Calculated properties

BaMgTe2 (#62), missing Ba atom (v_Ba), in the growth environment that most promotes this defect
functional: r2SCAN+rVV10 with HSE06 band edges
remark: further charges may be stable
formation energy with Fermi level at valence band top (charge +2): 0.33 eV
formation energy with Fermi level at valence band top (charge 0): 1.02 eV
formation energy with Fermi level at valence band top (charge -1): 1.57 eV
formation energy with Fermi level at valence band top (charge -2): 2.29 eV

Cu2CdGeSe2S2(100) slab (#5), outermost layer half a plane of Cu, subsurface SeS, from the bulk band edges
functional: HSE06
electron affinity: 4.2 eV

Heusler Ni2NbSn(110) slab, outermost layer Ni2NbSn, subsurface Ni2NbSn
functional: r²SCAN
tensile surface stress averaged over directions: 3.6 N/m

YbZn2As2 (#164)
functional: r²SCAN
volume: 20 Å³/atom

Ga3Al2P3S3 (Pmm2), Ga on Al's site, in the growth that favours it most
functional: r2SCAN with HSE06 band edges
formation energy with Fermi level at valence band top (charge +1): -0.29 eV
formation energy with Fermi level at valence band top (charge 0): -0.10 eV
formation energy with Fermi level at valence band top (charge -1): 3.28 eV
formation energy with Fermi level at valence band top (charge -2): 5.86 eV

Pt0.762Ir0.238S2 (#164), random solid solution
functional: r2SCAN+rVV10
formation energy: -0.4 eV/atom

anatase TiO2 (I41/amd), Mg on Ti's site next to Nb on Ti's site
functional: r²SCAN
remark: the host may rearrange around Mg_Ti–Nb_Ti(+2); the host may rearrange around Mg_Ti–Nb_Ti(+1)
transition level above valence band (+2/+1): -0.07 eV

ordered Ba0.5Ca0.5O (#62), Li substitutional on Ca (Li_Ca)
functional: r2SCAN with HSE06 band edges
remark: further charges may be stable
transition level above valence band (0/-1): 0.86 eV
transition level below conduction band (0/-1): 3.40 eV